PdIn (110) [Pm-3m, #221], 13.8 Å film by BLYP (remark: doubtful: it includes the strain energy of another functional's geometry) -> surface energy per unit area 0.20 J m⁻²
CsKSnCl6 (110) [F-43m, #216], 7.4 Å film by PBE+D3(BJ) (remark: doubtful: it includes the strain energy of another functional's geometry) -> surface energy per unit area 0.17 J m⁻²
α-Ti [P63/mmc], (0001) surface, 6.8 Å film by MEAM (force field) -> surface energy per unit area 2.14 J m⁻² [lab value: Ti (P63/mmc): mean surface energy = 1.7 J/m²]
Ba3Al2Si2 (010) [Immm, #71], 10.2 Å film by DFT (PBE) -> surface energy per unit area 0.68 J m⁻²
Pb2SSe (100) [P4/nmm, #129], 6.4 Å film by DFT (r2SCAN) -> surface energy per unit area 0.48 J m⁻²
CSi3 (11-20) [P3m1, #156], 10.1 Å film by DFT (PBEsol) -> surface energy per unit area 0.63 J m⁻²
Pb5S4Te [C2/m], (010) surface, 8.6 Å film by DFT (r2SCAN) (remark: doubtful: it includes the strain energy of another functional's geometry) -> surface energy per unit area 0.27 J m⁻²
NiAs-type vanadium phosphide (11-20), 11.0 Å film by DFT-LDA (remark: doubtful: it includes the strain energy of another functional's geometry) -> surface energy per unit area 2.33 J m⁻²
CsFe2As2 (101) [I4/mmm, #139], 3.6 Å film by DFT (r2SCAN) (remark: doubtful: it includes the strain energy of another functional's geometry) -> surface energy per unit area 0.65 J m⁻²
Fe [Fm-3m], (110) surface, 10.8 Å film by PET-OMat-S (machine-learned potential) -> surface energy per unit area 2.64 J m⁻² [lab value: Fe (δ, Im-3m): mean surface energy = 1.91 J/m² (at melting point, in argon, zero creep)]
LaYO3 (lanthanum yttrium oxide) [P3m1, #156], (11-20) surface plane, 5.7 Å film by DFT (PBEsol) -> surface energy per unit area 1.27 J m⁻²
CoB [Cmcm], (010) surface, 10.7 Å film by SevenNet-l3i5 (machine-learned potential) -> surface energy per unit area 2.37 J m⁻²
ZrO2 (zirconia) [P4_2/nmc, #137], (100) surface plane, 9.0 Å film by DFT (PBE) (remark: doubtful: it includes the strain energy of another functional's geometry) -> surface energy per unit area 1.38 J m⁻² [lab value: ZrO2 (tetragonal, P42/nmc): mean surface energy = 0.9 J/m² (nanostructure, surface enthalpy, nanocrystalline samples, area from XRD crystallite size, oxide melt solution calorimetry)]
α-tellurium dioxide (001), 5.6 Å film by PBE+D3(BJ) -> surface energy per unit area 1.04 J m⁻²
Mg2ZnO3 [Immm], (010) surface, 8.5 Å film by SevenNet-0 (machine-learned potential) -> surface energy per unit area 0.79 J m⁻²
Sn2GeSeTe2 (11-20) [P3m1, #156], 6.4 Å film by DFT (PBEsol) -> surface energy per unit area 0.42 J m⁻²
BaAg2As2 [I4/mmm], (100) surface, 4.5 Å film by PET-MAD-S 1.6 (machine-learned potential) -> surface energy per unit area 0.76 J m⁻²
Cd2SnO4 [Pbam], (010) surface, 14.9 Å film by DFT-LDA (remark: doubtful: it includes the strain energy of another functional's geometry) -> surface energy per unit area 1.18 J m⁻²
MnP-type nickel monosilicide (100) [Pnma, #62], 13.0 Å film by DFT (PBEsol) (remark: doubtful: it includes the strain energy of another functional's geometry) -> surface energy per unit area 2.45 J m⁻²
stishovite (silica) [P4_2/mnm, #136], (101) surface plane, 9.0 Å film by BKS (force field) -> surface energy per unit area 3.67 J m⁻² [lab value: SiO2 (phase not stated): mean surface energy = 0.2577 J/m² (powder, filler surface in air, sum of dispersion and polar components, gravimetric wetting measurement)]
Ga2AsSb (11-20) [P3m1, #156], 4.2 Å film by DFT (PBE) -> surface energy per unit area 0.34 J m⁻²
scheelite zirconium germanate (001), 13.2 Å film by optB88-vdW (remark: doubtful: it includes the strain energy of another functional's geometry) -> surface energy per unit area 1.24 J m⁻²
beta-LiAg (110) [Pm-3m, #221], 11.1 Å film by DFT (PBEsol) (remark: doubtful: it includes the strain energy of another functional's geometry) -> surface energy per unit area 0.74 J m⁻²
Zr2Ag (001) [I4/mmm, #139], 17.9 Å film by DFT (r2SCAN) -> surface energy per unit area 2.46 J m⁻²
AgCuAl [C2/m], (100) surface, 6.6 Å film by EAM (force field) -> surface energy per unit area 1.38 J m⁻²
BaSbBr (010) [Fdd2, #43], 12.8 Å film by DFT (PBEsol) -> surface energy per unit area 0.31 J m⁻²
MnNiAlSi (110) [F-43m, #216], 6.0 Å film by MACE-MPA-0 (machine-learned potential) -> surface energy per unit area 1.24 J m⁻²
AgSe (010) [C2/c, #15], 6.2 Å film by DFT-LDA -> surface energy per unit area 0.82 J m⁻²
Ti2NbN3 [I4/mmm], (110) surface, 6.4 Å film by DFT (PBEsol) -> surface energy per unit area 1.47 J m⁻²
monoclinic GaAlO3 (100) [C2/m, #12], 5.9 Å film by DFT-LDA (remark: doubtful: it includes the strain energy of another functional's geometry) -> surface energy per unit area 0.84 J m⁻²
CdZnS2 (11-20) [R3m, #160], 9.9 Å film by DFT (PBEsol) -> surface energy per unit area 0.41 J m⁻²
Zr2CN (10-10) [R-3m, #166], 3.8 Å film by DFT (PBE) (remark: doubtful: it includes the strain energy of another functional's geometry) -> surface energy per unit area 2.57 J m⁻²